First-principles data

r2SCAN with semicore states gives an O atom (bonded to 1 In, 2 Ga and 1 Zn at 1.90 to 2.28 Å) in low-density amorphous InGaZnO₄ (5.24 g/cm³) (defect-free, quenched sample 2) (remark: such values missed their lab check; a learned potential made the glass) a quadrupole coupling C_Q of ¹⁷O of 4.67 MHz.